DFT results

formula	symmetry	system	method	out-of-plane strain ε⊥ for the (11-20) orientation [%]
N6 Nb5	P6_3/mcm, hexagonal	+1.5% (11-20) biaxial strain	LDA	-1.000
silver chromium diselenide (AgCrSe2)	R3m, rhombohedral	+1.5% (11-20) biaxial strain	PBE	-1.398
MgZnO2	P3m1	+3% biaxial strain in the (11-20) plane	PBEsol	-2.844
Al1 As2 Ga2 P1	P3m1, trigonal	+1.5% (11-20) biaxial strain	r2SCAN	-0.747
Al1 Ga5 Sb6	P3m1, trigonal	-0.75% (11-20) biaxial strain	r2SCAN	0.430
GaIn5N6	P3m1	-1.5% biaxial strain in the (11-20) plane	PBE	1.343
GaAlP2	R3m	+1% biaxial strain in the (11-20) plane	PBE	-0.526
Cd1 S6 Te2 Zn7	P3m1, trigonal	+1.5% (11-20) biaxial strain	PBEsol	-1.262
C3 Hf1 N1 Zr3	R3m, rhombohedral	+1.6% (11-20) biaxial strain	PBEsol	-0.784
C2 Hg1 Pb1 Ti4	P-6m2, hexagonal	-1% (11-20) biaxial strain	PBEsol	0.551
Ge4 Si1 Sn3	P3m1, trigonal	-3.6% (11-20) biaxial strain	PBEsol	2.965
Co1 Mo1 Re6	P-6m2, hexagonal	+3% (11-20) biaxial strain	PBEsol	-2.438
Ag2 Ba2 Bi1 P1	P-6m2, hexagonal	+0.75% (11-20) biaxial strain	PBEsol	-0.545
Cd3 S2 Se2 Zn1	R3m, rhombohedral	+3% (11-20) biaxial strain	PBEsol	-2.784
Ba3 O9 Sr1 Ta2	P-3m1, trigonal	+1% (11-20) biaxial strain	PBEsol	-0.684
corundum-type Mg4Ta2O9	-	+1.5% (11-20) biaxial strain	r2SCAN	-1.045
Ge6 Si1 Sn1	R3m, rhombohedral	-1% (11-20) biaxial strain	PBEsol	0.548
HfMoN2	P-6m2	+0.5% biaxial strain in the (11-20) plane	PBEsol	-0.441
As1 Mn2 P2	P6_3/mmc, hexagonal	+1.5% (11-20) biaxial strain	rev-vdW-DF2	-1.066
wurtzite indium nitride	P6_3mc, hexagonal	+0.5% (11-20) biaxial strain	PBEsol	-0.456
C3 N4 Ti7	R3m, rhombohedral	+1.5% (11-20) biaxial strain	r2SCAN	-0.771
Lu1 Ni5	P6/mmm, hexagonal	+1.2% (11-20) biaxial strain	PBEsol	-0.949
GaSe	P63/mmc	+1% biaxial strain in the (11-20) plane	PBE	-0.664
thallium indium disulfide-III	P6_3/mmc, hexagonal	+2% (11-20) biaxial strain	PBEsol	-1.525